DFT results

Crystal & Case & Method & Bader charge of reacting Sb (TS) [e] & Bader charge of reacting Ga (TS) [e] \\
\hline
otherwise clean GaSb(110) surface & reaction H* + H* → H2(g) (recombinative desorption) at two bonded surface atoms (Ga-H and Sb-H), lateral cell area of 1.58 nm² & r2SCAN+rVV10 & -0.19 & 0.51 \\